First-principles data

| compound | symmetry | method | remark | electron band mass [m_0] |
|---|---|---|---|---|
| Na$_2$MoO$_2$Se$_2$ | C2/c | HISS | doubtful: it relaxed to a cell whose proportions differ from the given one's by over 8% | 1.26 |
| PbTiF$_6$ | Fm$\bar{3}$m | GGA-PBEsol | - | 4.07 |
| SrPbSSe | R3m | r²SCAN | - | 0.26 |
| LiTiNO | Pmmn | OFR2 | doubtful | 0.86 |
| K$_3$Sc$_3$TeSe$_5$ | Cm | r²SCAN | doubtful | 0.71 |
| Pb$_2$SnBr$_6$ | R$\bar{3}$m | LDA | - | 0.37 |
| CsCP | R3m | HISS+SOC | - | 1.20 |
| RbCd3ZnPAs2 | Pmm2 | HSE06 | - | 0.18 |